Computed values

the chlorine-on-oxygen substitutional defect in InGaZnO4 (amorphous, low density, 5.53 g/cm³) (charge +1, as a chloride ion, with Cl bonded to Ga at 2.25 Å, In at 2.56 Å) was studied in r2SCAN (remark: a learned potential made the glass), where its highest harmonic wavenumber of the defect with the host atoms frozen equals 320 1/cm and its Bader charge q_Bader of that Cl equals -0.63 e.